First-principles data

According to DFT (r2SCAN), a Zn₂Ge₃Ta₂O₁₃(111) slab in P1̄, No. 2 has an E_surf of 1.09 J m-2.
At the DFT (r2SCAN) level, the (20-21) surface of Co3Si in P63/mmc shows an E_surf of 2.02 J m-2.
At the DFT (r2SCAN) level, the (010) surface of CrNiB3 in Cmcm shows an E_surf of 1.97 J m-2.
According to r²SCAN+U+rVV10, a Na₂FeO₄(010) slab in Cmcm, No. 63 (remark: perhaps lowered by a distortion) has an E_surf of 0.44 J m-2.
At the DFT (r2SCAN) level, a Ni₆GeP₂(213̄1) slab in P6̄2m, No. 189 (NSP calculation) shows an E_surf of 1.37 J m-2.
According to DFT (r2SCAN), a V₆Ag₃C₄(0001) slab in P3̄1m, No. 162 has an E_surf of 0.96 J m-2.
According to DFT (r2SCAN), the (110) surface of Ni2AlSi in P4/mmm (no spin) has an E_surf of 1.31 J m-2.
At the r²SCAN+rVV10 level, a LiPd₂ScTe₂(100) slab in P4̄m2, No. 115 (remark: may be polar) shows an E_surf of 1.01 J m-2.
According to DFT (r2SCAN), a Ni₃Ga₂GeSi₃(101̄2) slab in P3m1, No. 156 (NSP calculation) has an E_surf of 1.24 J m-2.
At the r²SCAN+rVV10 level, the (010) surface of PtRuSbTe3 in P21 shows an E_surf of 0.80 J m-2.
According to DFT (PBEsol), a PdSn₂(100) slab in Fm3̄m, No. 225 has an E_surf of 0.83 J m-2.
According to DFT (r2SCAN), a SrAgCuSiTe₄(100) slab in I4̄, No. 82 has an E_surf of 0.24 J m-2.
At the DFT (r2SCAN) level, a Ru₃Sb(101̄0) slab in P6₃/mmc, No. 194 shows an E_surf of 1.08 J m-2.
At the DFT (r2SCAN) level, a CaMgCd₂Te₄(102) slab in I4̄, No. 82 shows an E_surf of 0.32 J m-2.
At the r²SCAN+rVV10 level, a CsRbC₂O₄(110) slab in Pmc2₁, No. 26 shows an E_surf of 0.30 J m-2.
According to DFT (r2SCAN), the (111) surface of WFeAl2Si2 in F222 (no spin) (remark: may be polar) has an E_surf of 2.02 J m-2.